First-principles data

We ran rev-vdW-DF2//r2SCAN+rVV10 on NH3 adsorbed on fluorinated rutile GeO2(110), with 5.6 terminal F and 5.6 bridging F per nm² (coverage 0.93 per nm², intact) (remark: not checked against measurements; depends on the slab's thickness) and found that its adsorption energy, negative when adsorption is favourable is -0.38 eV.
When SiMe3(OEt) adsorbed on diamond(100)-(2×1), with one H on each dimer atom (intact molecule, surface coverage 0.99 nm^-2) is calculated with HSE06-D3//r2SCAN+rVV10 (remark: not checked against measurements), the adsorption energy, negative when adsorption is favourable is -0.52 eV.
When Zr(NMe2)4 adsorbed on hydroxylated monoclinic ZrO2(-111), with 4.5 bridging OH per nm² (intact molecule, surface coverage 0.75 nm^-2) is calculated with r2SCAN+rVV10 (remark: not checked against measurements; a bond of the surface opens), the adsorption energy, negative when adsorption is favourable is -3.07 eV.
When H2O adsorbed on chlorinated α-Al2O3(0001), with 5.1 terminal Cl and 5.1 bridging OH per nm² (intact molecule, surface coverage 0.73 nm^-2) is calculated with ωB97M-V//r2SCAN+rVV10 (remark: not checked against measurements), the adsorption energy, negative when adsorption is favourable is -0.80 eV.
We ran ωB97M-V//r2SCAN+rVV10 on RuCp2 adsorbed on bare Si(100), with buckled dimers (p(2×2)) (intact molecule, surface coverage 0.85 nm^-2) (remark: the same calculation in r2SCAN+rVV10 missed its lab check; partly dissociated, with a bond stretched by over 18%) and found that its adsorption energy, negative when adsorption is favourable is -2.22 eV.
We ran HSE06-D3//r2SCAN+rVV10 on adsorbed TiF₄ on TMS-capped α-cristobalite SiO₂(101), 2.4 O-TMS/nm² and 2.4 OH/nm² (intact molecule, surface coverage 0.61 nm^-2) (remark: not checked against measurements; distant slab atoms move, so it may depend on the cell's size; one of several forms of this termination) and found that its adsorption energy, negative when adsorption is favourable is -0.80 eV.
We ran rev-vdW-DF2 on AlH3(N(CH3)3) adsorbed on Al/Ni-terminated NiAl(110) precovered with 1.2 acac per nm² (1.64 nm² cell, acac: acetylacetonate) (remark: this method missed its lab check on clean surfaces) and found that its surface binding energy of the adsorbate, Eb (negative if bound) is -1.90 eV.
When benzaldehyde adsorbed on 4H-SiC(0001), with one OH on each top Si atom (coverage 1.02 per nm², intact) is calculated with r2SCAN+rVV10 (remark: not checked against measurements; an idealized termination), the adsorption energy, negative when adsorption is favourable is -0.62 eV.
We ran rev-vdW-DF2//r2SCAN+rVV10 on clean AlN(101̄0) with adsorbed SiCl₄ (intact molecule, surface coverage 1.08 nm^-2) (remark: not checked against measurements; at best metastable, as a reacted form is lower in r2SCAN+rVV10) and found that its adsorption energy, negative when adsorption is favourable is -0.64 eV.
When trimethyl(pyrrolidino)silane adsorbed on hydroxylated monoclinic HfO2(-111), with 2.3 terminal OH and 2.3 bridging OH per nm² (intact molecule, surface coverage 0.76 nm^-2) is calculated with rev-vdW-DF2//r2SCAN+rVV10 (remark: not checked against measurements), the adsorption energy, negative when adsorption is favourable is -1.07 eV.
We ran HSE06-D3//r2SCAN+rVV10 on AlMe2(OiPr) adsorbed on bare bixbyite In2O3(111) (intact molecule, surface coverage 0.56 nm^-2) (remark: not checked against measurements; counts from the monomer, though the vapour can be largely dimers; at best metastable, as a reacted form is lower in r2SCAN+rVV10) and found that its adsorption energy, negative when adsorption is favourable is -3.34 eV.
When SiBr₄ adsorbate on TaSi₂(101̄2), Si-terminated is calculated with optB88-vdW//rev-vdW-DF2 (remark: the same calculation in rev-vdW-DF2 missed its lab check), the surface binding energy of the adsorbate, Eb (negative if bound) is -0.64 eV and the energy of formation from HBr(g), SiH₄(g) and H₂(g) is -3.73 eV.